Computed values

Crystal; Space group; Case; Functional; Result; observed
VSc2N3; P-3m1, trigonal; point defect Cd_V, 1 in every 4 substituted; LDA; substitution energy 5.22 eV; -
Fe2P-type Pt2Ge; P-62m, hexagonal; -; PBE; DOS within ~0.4 eV of EF 0.232 states/eV per atom; -
half-Heusler NiLuSb(110) slab; F-43m, cubic; film thickness 6.6 Å; optB88-vdW; WF 4.08 eV; -
Al(001) slab; -; film thickness 10.0 Å; MEAM (force field); E_surf 0.85 J m⁻²; Al (fcc, Fm-3m): mean surface energy 1.1 J/m²